1. hexagonal Ca1 Si1 Zn1 (P6₃/mmc): HSEsol (remark: doubtful: the average over energy may be far from the value at the Fermi level itself, and can even change the other way) electronic density of states near the Fermi level (within about 0.4 eV) 0.198 states/eV per atom
2. orthorhombic Ga1 In1 Se3 (Cmc2₁), 2D sheet, 1-layer slab: LDA reciprocal of the direction-averaged inverse hole effective mass 0.493 mₑ
3. Zr5Al3N (P63/mcm), P substituting for N, 1 in 4: HSE06 electronic density of states near the Fermi level (within about 0.4 eV) 0.514 states/eV per atom
4. Th2Pd2In (P4/mbm), (100) surface, 3.9 Å film: r2SCAN electronic density of states near the Fermi level (within about 0.2 eV) 1.161 states/eV per atom
5. tetragonal Au1 Ca2 Ga1 (P4/mmm), (110) facet, thickness t = 10.1 Å: PBEsol calculated VBM–CBM gap 0.00 eV
6. Cr2GaSe4 (Fd-3m), neutral Se-on-Ga antisite, 28-atom cell: r2SCAN electronic density of states near the Fermi level (within about 0.4 eV) 0.295 states/eV per atom, spin polarization P close to the Fermi level 45.10 %, total magnetic moment per cell 24.56 Bohr magnetons, maximum local spin moment 3.239 Bohr magnetons
7. hexagonal C2 Nb4 P1 Si1 (P6̄m2), germanium at the silicon position, 1 in every 4 substituted: r2SCAN substitution energy E_sub 0.03 eV
8. tetragonal Ca1 Cd1 K2 Sb2 (P4̄m2), zinc at the cadmium position, 1 in every 4 substituted: r2SCAN a 4.965 angstrom, length of lattice vector c 8.371 angstrom, doped-site bond distance d_avg, averaged over the 4 nearest neighbours 2.967 angstrom, volume change per atom -1.106 %
9. orthorhombic ordered GaP₀.₄Sb₀.₆ (Imm2), (100) facet, thickness t = 8.3 Å: sX-LDA ionization potential 5.31 eV
10. monoclinic Br6 Mg2 V1 (C2/m): rev-vdW-DF2 formation energy per atom -1.53 eV/atom
11. trigonal Ba1 K2 O9 Ta3 (P3̄m1), zirconium at the tantalum position (site 2 of 2), 1 in every 6 substituted: rMS-RPBEl (remark: doubtful: it includes the strain energy of another functional's geometry) substitution energy E_sub -2.17 eV
12. monoclinic Ni1 Pd3 Se8 (C2/m): LDA electronic density of states near the Fermi level (within about 0.4 eV) 0.425 states/eV per atom
13. tetragonal Al2 Ir1 Ti1 (I4̄m2), (100) facet, thickness t = 5.8 Å: r²SCAN+SOC (remark: doubtful: it includes the strain energy of another functional's geometry) γ_surf 2.00 J m⁻²
14. Ga4AlP4As (I-4m2), (100) surface, 7.8 Å film: mBEEF ionization potential 5.74 eV
15. orthorhombic silver selenide (Pnma), (100) facet, thickness t = 10.5 Å: HSE06 (remark: doubtful: the cells may differ in a second way, such as a distortion that only some of them made, so their differences needn't come from the stated change) calculated VBM–CBM gap 1.20 eV [experimental value: bulk Ag2Se (β): band gap = 0.07 eV]
16. tetragonal Ba1 S1 Se2 (P4̄2₁m): PBEsol cell volume per atom 26.4 Å^3/atom